MnFePt6 (P4/mmm, No. 123); SevenNet-l3i5 (machine-learned potential); bulk modulus 219 GPa
MgNiSc4O8 (F-43m, No. 216); PET-OMat-S (machine-learned potential); bulk modulus 143 GPa
Ga2AlNAs2 (Imm2, No. 44); DFT-PBEsol; bulk modulus 93 GPa
SnSi3O8 (Immm); DFT-PBE; bulk modulus 232 GPa
Pt (Fm-3m); DFT-r2SCAN; bulk modulus 274 GPa; vs lab value: bulk modulus 275.3 GPa
AgInSTe (P1, No. 1), P1 ordering, 58% unlike pairs; MACE-MPA-0+D3(BJ) (machine-learned potential); bulk modulus 44 GPa
SrHfC4 (C2/m, No. 12); DFT-PBE; bulk modulus 103 GPa
B1 titanium(IV) carbide; PBE+SOC; bulk modulus 252 GPa; vs lab value: bulk modulus 240.1 GPa
LiAlS2 (P3m1); SevenNet-l3i5 (machine-learned potential); bulk modulus 23 GPa
Ga7AlP6Sb2 (Pm); MACE-MPA-0 (machine-learned potential); bulk modulus 69 GPa
titanium orthosilicate (TiSiO4) (F-43m, No. 216); PBEsol+U; bulk modulus 116 GPa
PbGeSSe (P4/mmm, No. 123); SevenNet-l3i5 (machine-learned potential); bulk modulus 56 GPa
Ti5NbC3N3 (P3m1); MACE-MPA-0 (machine-learned potential); bulk modulus 281 GPa
SnSi5C6 (P3m1, No. 156); PET-OMat-S (machine-learned potential); bulk modulus 183 GPa
lutetium monosulfide (LuS) (P6_3/mmc, No. 194); PET-MAD-S 1.6 (machine-learned potential); bulk modulus 102 GPa
TaW2Mo2 (Cm, No. 8); PET-MAD-S 1.6 (machine-learned potential); bulk modulus 203 GPa